Computed values

A surface O atom (bonded to 3 Al; 3.7 Å below the adsorbate-free surface's top heavy atom) beside reacted GaMe3 (split into C2H6Ga (on F) and CH3 (on Al)) on am-Al2O3 with a surface F concentration of 7.2 at./nm² (coverage = 0.90/nm2) was studied in r²SCAN on r²SCAN+rVV10 geometries (remark: one small patch, and a learned potential made the glass; the surface is metastable, as it has a lower form; other products may be lower), where its Bader charge on O in the ground state equals -1.66 e and its Bader charge on core-ionised O, counting the hole's positive charge equals -0.94 e.
Within DFT (r2SCAN), the Sn-H pair (Sn_{Si}–H_{i}) in low quartz (SiO2) (charge -1, atom: O with 1 Si at 1.58 Å and 1 Sn at 2.08 Å, 1.7 Å from the defect) is found to have a ground-state Bader charge of O of -1.49 e and a defect-induced change in the Bader charge on oxygen of 0.13 e.
Within DFT (r2SCAN), a native O interstitial in monoclinic HfO2 (charge state 0, at the O site coordinated by 3 Hf at 2.04–2.14 Å) is found to have a Bader charge on a single O atom at 0.0 Å from the defect centre of -0.71 e, a Bader charge on a single O atom at 1.5 Å from the defect centre of -0.71 e, a Bader charge on a single Hf atom at 2.2 Å from the defect centre of 2.65 e, a Bader charge on a single Hf atom at 2.3 Å from the defect centre of 2.65 e, a Bader charge on a single Hf atom at 2.5 Å from the defect centre of 2.65 e and a Bader charge on a single O atom at 2.5 Å from the defect centre of -1.28 e.